First-principles data

r2SCAN run on PtSSi [Pbca] finished: formation energy = -0.82 eV/atom
r²SCAN+D4 run on trifluoramine oxide (NOF3) [Pnma] finished: formation energy = -0.58 eV/atom
r2SCAN run on Lu2O2Te [P-3m1] finished: formation energy = -3.06 eV/atom
r2SCAN run on As2LaNi4P2Sr [P4/mmm] finished: formation energy = -0.89 eV/atom
r2SCAN run on GeMg4Sr [Cmcm] finished: formation energy = -0.27 eV/atom
r2SCAN run on GeMoTi2 [Fm-3m] finished: formation energy = -0.40 eV/atom
r2SCAN run on Ag4O [P-43m] finished: formation energy = -0.05 eV/atom
r2SCAN run on scheelite-type scandium phosphate finished: formation energy = -3.06 eV/atom
r2SCAN run on LiAgY2S4 [R-3m] finished: formation energy = -1.82 eV/atom
HSE06 run on anti-Ruddlesden–Popper Ba4As2O [I4/mmm] finished: formation energy = -1.65 eV/atom
r2SCAN run on AlHTiZr2 [P4/mmm] finished: formation energy = -0.40 eV/atom
r²SCAN+rVV10 run on S2SnTa [P-6m2] finished: formation energy = -0.97 eV/atom